{"compound": "amorphous InGaZnO4", "system": "O atom (bonded to 2 In, 1 Ga and 1 Zn; 2.49 Å from the defect) at an O vacancy holding two H (charge +2; as one H on metal and a hydroxyl; the missing O was bonded to 2 In, 1 Ga and 1 Zn; nearest metals Ga at 2.0 Å, In at 2.2 Å, Zn at 2.5 Å, In at 2.5 Å and Zn at 3.2 Å)", "method": "LAK on r2SCAN geometries", "remark": "such values missed their lab check; a learned potential made the glass", "nuclear quadrupole coupling constant C_Q of ¹⁷O [MHz]": -0.85}